Within DFT-PBEsol, TiNbC2 (titanium niobium carbide) in R3m, rhombohedral is found to have a D(E) averaged from about 0.2 eV below to about 0.2 eV above EF of 0.468 states/eV per atom, an average Fermi velocity of 3.253 10⁵ m/s, a Hill-averaged shear modulus GH of 157.7 GPa, a Young's modulus (Voigt–Reuss–Hill average) of 397.6 GPa, a C11 of 485.9 GPa and a C12 of 154.2 GPa.